Simulation summary

We ran DFT (r2SCAN) on AgSc(SeO3)2 [No. 62] and found that its heat of formation is -1.53 eV/atom.
When BaNb3O7N [No. 8] is calculated with DFT (r2SCAN), the heat of formation is -2.74 eV/atom.
We ran r2SCAN+rVV10 on C28H18Br4CoF2N2O2 [No. 5] and found that its heat of formation is -0.11 eV/atom.
When Ni2Mn3V(PO4)6 [No. 1] is calculated with r2SCAN+U, the heat of formation is -2.22 eV/atom.